Crystal	Symmetry	Method	Correction by diffusion Monte Carlo to the cohesive energy [eV per atom]
Si	-	diffusion Monte Carlo on cohesion (with LDA's fixed nodes, against r2SCAN)	-0.04
BaSb2Se4	P2_1/c, no. 14	diffusion Monte Carlo on cohesion (with LDA's fixed nodes, against r2SCAN)	-0.01
MgAl2SiN4	Pmn21	diffusion Monte Carlo on cohesion (with LDA's fixed nodes, against r2SCAN)	0.00
Mg3N2	Ia-3	diffusion Monte Carlo on cohesion (with LDA's fixed nodes, against r2SCAN)	-0.14
rock salt SrTe	Fm-3m, no. 225	diffusion Monte Carlo on cohesion (with LDA's fixed nodes, against r2SCAN)	0.04
MgSrP2O7	P2_1/c, no. 14	diffusion Monte Carlo on cohesion (with LDA's fixed nodes, against r2SCAN)	-0.02
B3 BeTe	-	diffusion Monte Carlo on cohesion (with LDA's fixed nodes, against r2SCAN+rVV10)	-0.26
MgAs2	Pna2_1, no. 33	diffusion Monte Carlo on cohesion (with LDA's fixed nodes, against r2SCAN)	-0.03